When a C atom (in C4H12NSi; bonded to 3 H and Si; one of 2 alike) of the adsorbed product of the step O-H* + SiMe2(NMe2)2 → O-SiMe2(NMe2)* + HNMe2 on α-cristobalite SiO2(101) with 4.9 single silanols per nm² (coverage 0.61 per nm²) is calculated with r2SCAN+rVV10 (remark: the product may have lower forms), the C–H bond length is 1.09 angstrom, the C–Si bond length is 1.85 angstrom and the height above the topmost non-hydrogen atom of the adsorbate-free surface is 2.7 angstrom.